- copper aluminum ditelluride (P3m1): LDA+U calculated E_gap 0.0 eV; vs expt.: CuAlTe2 (I-42d): band gap 2.06 eV